EV93 predicts that LaAgO2 (P63/mmc) has an orientationally averaged electronic relative permittivity εr,∞ of 4.487, a polarization-averaged long-wavelength refractive index of 2.118 and a signed birefringence (nε − nω) of -0.048.